A surface Y atom (bonded to 5 O, and to Cl of the adsorbate; 1.5 Å below the adsorbate-free surface's top heavy atom) beside reacted SiMe3Cl (split into C3H9Si (on O) and Cl (on Y)) on bixbyite-phase Y2O3 (111) surface after fluorination (3.1 × 10¹⁴ bridging F atoms/cm²) (0.52 nm⁻² coverage) was studied in PBEsol ΔSCF on r2SCAN+rVV10 geometries (remark: its lab check passed, but had no case like this; its calibration, in a metal, may not carry over; other products may be lower; less sure for a transition metal in a compound), where its EB(Y 3d5/2) (adsorbate-free surface E_vac = 0, calibrated to one experimental line) equals 161.00 eV.